HSE06 hybrid DFT predicts that a Hᵢ-N(O) pair in m-HfO₂ (charge -1, spin 1/2, on the O site with 3 Hf at a mean 2.08 Å, about C1 symmetry, nucleus: Hf with 7 O at 2.08 to 2.25 Å, 3.26 Å from the atom with the most spin) (remark: hardly checked against measurements for such a metal; this charge is never the stable one; the orbital term is left out, and may be large; the isotropic part lacks core polarization) has an A_iso(¹⁷⁷Hf) of -21.5 MHz and a ¹⁷⁷Hf anisotropic hyperfine parameter b (A∥ = a + 2b) of 5.76 MHz.